{"formula": "Ti2ZnCl4", "sg": "C2/m", "case": "at 2 GPa", "xc": "hybrid DFT (HSE06)", "calculated band-gap energy [eV]": 0.00}
{"formula": "Sc2GeS4", "sg": "R-3m, no. 166", "xc": "HISS+SOC", "calculated band-gap energy [eV]": 0.00}
{"formula": "BeZn3Te3S", "sg": "Cm, no. 8", "xc": "B3LYP", "calculated band-gap energy [eV]": 2.85}
{"formula": "Ni2SnSb", "sg": "P-6m2", "case": "+2.4% biaxial strain in the (0001) plane", "xc": "hybrid DFT (HSE06)", "calculated band-gap energy [eV]": 0.00}